Compound & Case & Functional & Remark & Excess energy per unit surface area vs. the bulk and free H$_{2}$ molecules [J/m²] \\
\hline
4H-germanium (10-11) & 10.9-Å-thick slab passivated with hydrogen & LDA & doubtful: it includes the strain energy of another functional's geometry & 0.344 \\